DFT results

ordered Ge0.25Si0.75 in P3m1, neutral Si monovacancy (next to 1 Ge and 3 Si), under -1.5% of biaxial strain in the (0001) plane, 36-atom cell, Si-rich | PET-MAD-S 1.6 (machine-learned potential) | energy of formation 3.7 eV
Mg2SnSiN4 in I-4, neutral Mg monovacancy (site 1 of 2), 32-atom cell, from the pure elements | SCAN (remark: doubtful: it includes the strain energy of another functional's geometry) | energy of formation 5.7 eV
Ti4Mo4C5 in Cm, neutral C vacancy (site 1 of 4), 26-atom cell, from the pure elements | GGA-PBE | energy of formation 2.0 eV
GeSn3Si2N8 in C2, neutral antisite Si on the Sn sublattice (site 2 of 2), 28-atom cell, from the pure elements | DFT-LDA (remark: doubtful: it includes the strain energy of another functional's geometry) | energy of formation -3.1 eV
TaSiC2 in P3m1, neutral Si monovacancy, 36-atom cell, from the pure elements | vdW-DF-cx (remark: doubtful: it includes the strain energy of another functional's geometry) | energy of formation 3.6 eV
AlBSb2 in R3m, neutral Sb monovacancy (next to 3 Al and 1 B), 28-atom cell, from the pure elements | PET-OMAD-S (machine-learned potential) | energy of formation 0.9 eV
AgAl3 in Cmmm, neutral antisite Al on the Ag sublattice, 32-atom cell, Ag-rich | GGA-PBE (remark: doubtful: it includes the strain energy of another functional's geometry) | energy of formation 0.0 eV
β-Si3N4 in P63/m, neutral N interstitial, 28-atom cell, Si-rich | GGA-PBEsol | energy of formation 7.3 eV